DFT results

DFT-r2SCAN run on PdRb₂O₂ (No. 71) finished: transverse speed of sound in a polycrystal = 2.132 km/s, elastic Debye temperature = 271.2 K